{"compound": "gas-phase dissociation NiCl2(NCMe) → NiCl(NCMe) + Cl", "system": "NCMe: acetonitrile", "method": "B2GP-PLYP-D3(BJ)//ωB97X-D3(BJ)", "remark": "not checked against measurements", "bond strength (BDE, 0 K) [eV]": 2.39}
{"compound": "corundum (aluminum oxide)", "system": "O_i–Si_Al, ground-state configuration in each charge state", "method": "r2SCAN", "remark": "not checked against measurements", "lowest principal value of the defect elastic dipole, q = -3, Fermi energy at the valence-band maximum (expansion positive) [eV]": 4.8, "intermediate principal double-force moment of the defect (elastic dipole, positive = expansive), charge -3, Fermi level at the top of the valence band [eV]": 47.1, "largest elastic dipole eigenvalue at charge -3, Fermi energy at the valence-band maximum (positive if the lattice expands) [eV]": 52.7}
{"compound": "reduced-density amorphous InGaZnO4 (ρ = 4.75 g cm⁻³)", "system": "O atom (bonded to 1 In, 1 Ga and 1 Zn; 3.27 Å from the defect) at interstitial H (charge -1; as a hydroxyl; nearest metals Ga at 2.5 Å, Zn at 2.7 Å, In at 2.8 Å, In at 3.1 Å and In at 3.1 Å)", "method": "r2SCAN", "remark": "such values missed their lab check; a learned potential made the glass; metals trap two of the electrons, and in HSE06 such forms are almost never as stable as charge +1; includes a lasting rearrangement of the glass", "C_Q(¹⁷O) [MHz]": 5.90, "quadrupolar asymmetry parameter η_Q": 0.82}
{"compound": "the gas-phase ion-pair formation e⁻ + AlH3(PMe3) → AlH3⁻ + PMe3⁺ + e⁻", "method": "r²SCAN-D4//ωB97X-D3(BJ)", "remark": "not checked against measurements", "minimum energy thermochemically required for the reaction at 0 K [eV]": 8.19}